We ran HSE06 on interstitial C near the interface of SiO$_2$ on the polar faces of 4H-SiC (0.6 Å into the amorphous SiO2 from interface 2, the C face, (000-1), of 4H-SiC against SiO2, bonded to 1 C + 2 O at charge +2, bonded to 1 C + 1 H + 1 O + 1 Si at charge -2) (remark: one site in one model; one charge is only metastable; includes a wider rearrangement of the stack; this method missed its lab check) and found that its trap energy E$_T$ − E$_V$ for the 0/-1 transition, with respect to the a-SiO$_2$ valence band is 5.92 eV and its trap depth below the conduction band of amorphous SiO$_2$, 0/-1 transition is 1.55 eV.